Calculated properties

crystal  symmetry  case  functional  remark  result
Rb2(OH)Br  P2_1/m, #11  -  r2SCAN+rVV10  -  H a-axis RMS displacement at 298 K 0.192 Å; b-axis RMS displacement of H at 298 K 0.262 Å; √⟨u_c²⟩ of H at 298 K 0.236 Å; Br a-axis RMS displacement at 298 K 0.169 Å; b-axis RMS displacement of Br at 298 K 0.175 Å; √⟨u_c²⟩ of Br at 298 K 0.154 Å
Ba2CaSnSe4  P2/m, #10  -  HSE06  -  electronic dielectric constant 6.45; refractive index n 2.54; birefringence δ 0.102; below-bandgap Fresnel reflectance 0.189; electronic polarizability volume 38.4 Å³ per formula unit
Ba2TiO4  I4/mmm, #139  hole transport  HSE06 + spin-orbit coupling  -  Seebeck coefficient α for a doping density of 1e+18/cm³ at 300 K 653 uV/K; Seebeck coefficient α for a doping density of 1e+19/cm³ at 300 K 455 uV/K; Seebeck coefficient α for a doping density of 1e+20/cm³ at 300 K 261 uV/K; Seebeck coefficient α for a doping density of 1e+21/cm³ at 300 K 100 uV/K
3R-MoSe2  -  hole transport  PBEsol on HSE06 bands  The mobility isn't shown to be converged with the carriers' mesh of wavevectors  m*_cond ∥ a at T = 300 K 0.79 m_e; conductivity effective mass m*σ along c (T = 300 K) 1.1 m_e
BeSiP2  I-42d, #122  -  r²SCAN  -  relative change in cell parameter a (%) for a relative volume change of 1% 0.34; Δc/c (%) per 1% ΔV/V 0.31
Ag2AlSbTe4  I-4  -  r2SCAN+rVV10  -  formation energy per atom -0.13 eV atom⁻¹
Fe2AlB2 MAB phase  -  -  PBEsol  -  spin-resolved e-ph coupling parameter λ (minority spin) 0.84; transport EPC parameter in the minority spin channel 0.95
SrB4O7  Pmn2_1, #31  n-type carriers  HSE06 + spin-orbit coupling  -  maximum S²σ/τ at 300 K 4.2 ×10¹⁰ W/(m K² s); maximum S²σ/τ at 600 K 12 ×10¹⁰ W/(m K² s); maximum S²σ/τ at 900 K 24 ×10¹⁰ W/(m K² s)